First-principles data

crystal  space group  system  theory  result
palmierite-type Ba3Nb2O8  R-3m  Ir substituting for Nb, 1 in 4  PBEsol  energy of substitution 9.07 eV
orthorhombic Cd2 Hg4 Se9 Te3 Zn6  No. 42  -  Stillinger-Weber (force field)  incompressibility 60 GPa
tetragonal Co1 Nd1 Si3  No. 107  -  r2SCAN  magnetization M 0.67 μB/atom
monoclinic As1 Cs1 H1  No. 12  S_As center, 1 out of 12  HSE06  calculated width of the largest electronic gap close to E_F 1.284 eV; calculated highest occupied to lowest unoccupied eigenvalue gap 0.000 eV